defect complex of W_Zn and H near the interface of amorphous Al₂O₃ on amorphous InGaZn₄O₇, z = 2.7 Å into amorphous InGaZn₄O₇, with z = 0 at interface 1
functional: r2SCAN
remark: one site in one model; includes a wider rearrangement of the stack; an unsure charge correction; not checked against measurements
H dissociation energy to interstitial H 6.9 Å into a-InGaZn₄O₇, EF at the VBM of a-InGaZn₄O₇: -0.26 eV
binding energy of H relative to interstitial H at 6.9 Å into the amorphous InGaZn₄O₇, positive for bound, EF at the a-InGaZn₄O₇ midgap: -0.26 eV
Eb (positive if bound) vs. interstitial H 6.9 Å into amorphous InGaZn₄O₇, EF at the conduction band minimum of amorphous InGaZn₄O₇: -0.26 eV